DFT results

crystal; system; functional; remark; result
Ge(111):F (1 F per top Ge); "etch step (*Ge)2GeF2 + H2O(g) → (*Ge)GeF2(OH) + *GeH (H2O breaking the Ge-Ge back bond; once the site has reacted with 1 F2), simulation cell of 1.25 nm²"; RPBE//r2SCAN+rVV10; "not checked against measurements; an adsorbed atom starts beneath the surface"; "ΔE_ads prior to reaction (< 0 when bound) -0.08 eV; reaction energy from separated reactants to product 0.66 eV; reaction energy at the most favourable site found (product relative to separated reactants) 0.55 eV"
chlorinated m-HfO2(-111) with 9.2 Cl/nm²; ligand transfer Cl* + Ga(CH3)3 → CH3* + GaCl(CH3)2, which hands CH3 to a top Hf atom (originally bonded to 4 O and 3 Cl), surface area of 1.31 nm² per cell; HSE06-D3(BJ)//r2SCAN+rVV10; "not checked against measurements; includes the strain of a crowded layer"; ΔE_ads before reaction (negative if bound) -0.61 eV